| Formula | Space group | Case | Method | Remark | Result |
|---|---|---|---|---|---|
| Mg3CdSe4 | P-43m, No. 215 | Cu substituting for Cd, 1 in 8 | r²SCAN+rVV10 | doubtful: it includes the strain energy of another functional's geometry | substitution energy 2.10 eV |
| MgInAl(100) surface | P4/nmm, No. 129 | 10.8 Å film | HSE12s | - | work function 3.91 eV |
| orthorhombic perovskite LaYO3(100) surface | - | 9.1 Å film | vdW-DF-cx | - | ionization energy 5.07 eV |
| Rb2TeO4 | I4/mmm, No. 139 | neutral vacancy on the O sublattice (next to 1 Te), 35-atom cell, from the pure elements | r²SCAN+rVV10 | - | formation energy 1.69 eV |